Calculated properties

Compound, Case, Method, Remark, Result
surface reaction HCO_ads → CH_ads + O_ads on single-crystal Pt(111), -, optB88-vdW//rev-vdW-DF2, not checked against measurements, reaction energy (each species adsorbed separately) 0.39 eV
elementary step RuCl4* + Si* → RuCl3* + SiCl* on Ru(0001), -, optB88-vdW//rev-vdW-DF2, this method puts whole depositions too far uphill, reaction energy (each species adsorbed separately) 0.27 eV
Al(111) with 3.6 F/nm² on the terrace, "etch step *AlF + *F → AlF2(g) (the Al is an adatom, and takes F from the terrace), 1.10 nm² cell", RPBE//r²SCAN+rVV10, not checked against measurements, "reaction energy (to the adsorbed products, before desorption) -0.58 eV"
the reaction Ta(NH3)F* → Ta(NH2)F* + H* on N-terminated ε-TaN(10-11), -, RPBE//rev-vdW-DF2, this method puts whole depositions too far uphill, reaction energy (each species adsorbed separately) -1.38 eV